Computed values

## Ni2GaO4 (Fd-3m, #227)
r2SCAN results
E_f: -1.48 eV atom⁻¹

## SrAl0.4Ga3.6O7 (C2/c, #15), chemically disordered alloy
r2SCAN results
E_f: -2.40 eV atom⁻¹